Formula  Symmetry  Case  Theory  Energy relative to the unstrained cell [meV/atom]  Mean in-plane stress, positive in tension [GPa]
Ag$_5$Al$_4$  #71  -2.4% biaxial strain in the (010) plane  PET-OMAD-S (machine-learned potential)  6.032  -2.554